Computed values

Calculations on the band of the antisymmetric Mo-Cl stretch of Cl bonded to Mo (one mode per cell) at the reacting site before the step O-MoCl4* + N2H4 → O-MoCl3(NHNH2)* + HCl (earlier: MoCl5 binds at O-H and loses Cl as HCl) on (101)-oriented alpha-cristobalite SiO₂ with 4.9 Q3 Si-OH surface sites per nm² (cell area 1.6 nm²) with DFT-PBEsol (remark: such values missed their lab check in r2SCAN+rVV10) yield an ω_harm of 435 cm-1.